Computed values

GaAl2P2N (100) [No. 44], 7.2 Å film
functional: PBEsol
surface energy γ: 0.95 J m⁻²

face-centered cubic Ni (311), 9.4 Å film
functional: PBEsol
surface energy γ: 2.74 J m⁻²
measured: Ni (Fm-3m): mean surface energy = 2.28 J/m² (crystal-vapor)

CsCl-type NiAl (110), 10.2 Å film
functional: PBE
surface energy γ: 1.58 J m⁻²

tetragonal WSi2 [I4/mmm], (001) surface, 15.6 Å film
functional: PW91
remark: doubtful: it includes the strain energy of another functional's geometry
surface energy γ: 2.43 J m⁻²

Lu2PBi (11-20) [No. 166], 4.0 Å film
functional: MACE-MPA-0 (machine-learned potential)
surface energy γ: 0.92 J m⁻²

TiIrSi2 (100) [No. 31], 3.9 Å film
functional: PBE
surface energy γ: 1.45 J m⁻²

hexagonal close-packed Zr (10-10), 13.8 Å film
functional: PBEsol
surface energy γ: 1.81 J m⁻²
measured: Zr (α (hcp), P63/mmc): mean surface energy = 1.9 J/m²

NaAgH2F4 (010) [No. 12], 8.8 Å film
functional: PBEsol
surface energy γ: 0.21 J m⁻²